Within r²SCAN+rVV10, Sr3Al3TaSi2O14 (P321) is found to have a ρ of 4.60 g/cm^3, an E_hull (compound itself excluded from the hull) of -5 meV/atom and a crystal binding energy relative to isolated atoms of 6.61 eV per atom.
Within r²SCAN, zincblende beryllia is found to have a ρ of 3.02 g/cm^3, an E_hull (compound itself excluded from the hull) of 7 meV/atom and a crystal binding energy relative to isolated atoms of 6.27 eV per atom. Experimentally, BeO (P63mc) has a cohesive energy of 6.07 eV per atom. Experimentally, BeO (α, P63mc) has a density of 3.01 g/cm³.
CoIrN4I3 (Cmmm) was studied in r²SCAN, where its ρ equals 2.84 g/cm^3, its E_hull (compound itself excluded from the hull) equals 163 meV/atom and its crystal binding energy relative to isolated atoms equals 3.84 eV per atom.
Within r²SCAN+rVV10, osmium monosilicide (Pm-3m) is found to have a ρ of 14.41 g/cm^3, a crystal binding energy relative to isolated atoms of 7.06 eV per atom and a density of states at the Fermi energy of 0.129 per eV per atom. As measured, it has a density of 13.98 g/cm³ (CsCl type).
Ruddlesden-Popper SrLa2Al2O7 was studied in r²SCAN, where its ρ equals 6.09 g/cm^3, its E_hull (compound itself excluded from the hull) equals 8 meV/atom and its crystal binding energy relative to isolated atoms equals 6.57 eV per atom.
Within r²SCAN, Ga3AsS3 (Pmn2_1) is found to have a ρ of 4.00 g/cm^3, an E_hull (compound itself excluded from the hull) of 20 meV/atom and a crystal binding energy relative to isolated atoms of 3.58 eV per atom.
Within r²SCAN+U, nickel aluminum hafnium oxide (NiAl2HfO6) (R3) is found to have a ρ of 6.54 g/cm^3.
Within GGA-PBEsol, Ta2WAgP2S2 (P-6m2) is found to have a ρ of 9.76 g/cm^3, an E_hull (compound itself excluded from the hull) of 75 meV/atom and a density of states at the Fermi energy of 0.37 per eV per atom.
Na3BO3 (R-3c) was studied in r²SCAN, where its ρ equals 2.41 g/cm^3, its E_hull (compound itself excluded from the hull) equals 31 meV/atom and its crystal binding energy relative to isolated atoms equals 4.67 eV per atom.
hafnium mercury carbide (Hf9Hg5C8) (P-3m1) was studied in r²SCAN, where its ρ equals 12.81 g/cm^3, its E_hull (compound itself excluded from the hull) equals 18 meV/atom, its crystal binding energy relative to isolated atoms equals 6.29 eV per atom and its density of states at the Fermi energy equals 0.36 per eV per atom.
Within r²SCAN, B2O3 (I4/mcm) is found to have a ρ of 2.13 g/cm^3, an E_hull (compound itself excluded from the hull) of 70 meV/atom and a crystal binding energy relative to isolated atoms of 6.65 eV per atom. Measurements on B2O3 (amorphous, vitreous) find a density of 1.8766 g/cm³ (273 K). Measurements on B2O3 (phase not stated) find a cohesive energy of 6.467 eV per atom (heats of formation).
Within r²SCAN, KC2PO4N4H6 (Fdd2) is found to have a ρ of 2.01 g/cm^3, an E_hull (compound itself excluded from the hull) of 35 meV/atom and a crystal binding energy relative to isolated atoms of 4.52 eV per atom.
Within r²SCAN, Li2CaTiO4 (P3121) is found to have a ρ of 2.92 g/cm^3, an E_hull (compound itself excluded from the hull) of 46 meV/atom and a crystal binding energy relative to isolated atoms of 5.57 eV per atom.
Within r²SCAN, ScHfVSiO8 (I-4m2) is found to have a ρ of 5.33 g/cm^3, an E_hull (compound itself excluded from the hull) of 30 meV/atom and a crystal binding energy relative to isolated atoms of 6.80 eV per atom.
Ni3GeSb (Pnma) was studied in r²SCAN, where its ρ equals 8.90 g/cm^3, its E_hull (compound itself excluded from the hull) equals 34 meV/atom, its crystal binding energy relative to isolated atoms equals 4.30 eV per atom and its density of states at the Fermi energy equals 0.52 per eV per atom.
Li5NiCu2Sn3 (I-4m2) was studied in r²SCAN, where its ρ equals 5.49 g/cm^3, its E_hull (compound itself excluded from the hull) equals 41 meV/atom, its crystal binding energy relative to isolated atoms equals 3.01 eV per atom and its density of states at the Fermi energy equals 0.34 per eV per atom.